First-principles data

* cubic-derived (Fm-3m) ZrO2 (111) film with 4 layers of metal ions and vacuum on both sides, adsorbate-free, no symmetry breaking allowed: r2SCAN on r2SCAN+rVV10 geometries (remark: not checked against measurements; keeps its phase only while its symmetry is held) specific surface energy (mean of both faces) 1.03 J/m^2, excess energy over the monoclinic bulk crystal (space group P21/c) 528.5 meV per cation, magnitude of the vacuum-level step across the film 0.00 eV
* freestanding (-111)-oriented monoclinic Hf0.5Zr0.5O2 (P21/c) thin film with a thickness of 5 cation layers, hafnium planes alternating with zirconium planes, each surface carrying 2 NH in place of 2 O per 44 Å² cell: LDA on r2SCAN+rVV10 geometries (remark: not checked against measurements) specific surface energy (mean of both faces, relative to the crystal and free NH3 and H2O at 0 K) 1.99 J/m^2, excess energy over the bulk monoclinic (P21/c) polymorph and free NH3 and H2O molecules at 0 K 546.4 meV per cation, surface functionalization energy per O replaced by NH (from the bare film, reactant NH3, byproduct H2O, negative if downhill) 0.891 eV
* free-standing (111) slab of polar orthorhombic (Pca21) HfO2 with 3 cation layers, polarization along c, 1 F⁻ adsorbed on the positive surface and 1 O replaced by F on the negative surface per 45 Å² cell: PBEsol on r2SCAN+rVV10 geometries (remark: not checked against measurements) specific surface energy (mean of both faces, relative to the crystal and free HF and H2O at 0 K) 0.85 J/m^2, excess energy over the bulk monoclinic (P21/c) polymorph and free HF and H2O molecules at 0 K 458.3 meV per cation, relative energy of the parent bulk polymorph, referenced to bulk monoclinic P21/c 60.0 meV per cation, ΔE per added surface charge pair vs. the bare slab (HF consumed, H2O released, ΔE < 0 is favorable) -2.765 eV, vacuum level of the positively polarized surface relative to the negatively polarized surface 0.50 eV